DFT results

According to r2SCAN, CoMnO₁₀Si₂Sr₂ (space group P2₁/c) has a shear modulus of 65 GPa and a Young's modulus of 168 GPa.